1. 3C-silicon carbide (F-43m), copper-for-silicon substitution (Cu_Si), neutral, 3 unpaired electrons: PBEsol (partly with r²SCAN force constants) + T-matrix and Boltzmann transport (remark: the same calculation in r2SCAN missed its lab check; leaves out scattering by the defect's spin or reorientation; may not be converged in the phonon mesh; from a small supercell, whose images affect the defect strongly) lattice thermal conductivity at 300 K (1e17 defects/cm³) 480 W/(m K), lattice thermal conductivity at 300 K (1e18 defects/cm³) 461 W/(m K), lattice thermal conductivity at 300 K (1e19 defects/cm³) 379 W/(m K), lattice thermal conductivity at 300 K (1e20 defects/cm³) 218 W/(m K), lattice thermal conductivity at 300 K (1e21 defects/cm³) 94.8 W/(m K)
2. zinc-blende GaAs (F-43m), vacancy on As's site, charge +1, no free-carrier scattering, 1e20 defects/cm³: r²SCAN + T-matrix and Boltzmann transport (remark: this method missed its lab check on dopants that give free carriers; the defect's scattering is probably a little low; a lower structure may have been missed; this charge state may not be the stable one) lattice thermal conductivity at 300 K (free paths limited by boundaries to 20 nm) 4.59 W/(m K), lattice thermal conductivity at 300 K (free paths limited by boundaries to 100 nm) 7.35 W/(m K), lattice thermal conductivity at 300 K (free paths limited by boundaries to 1000 nm) 10.8 W/(m K)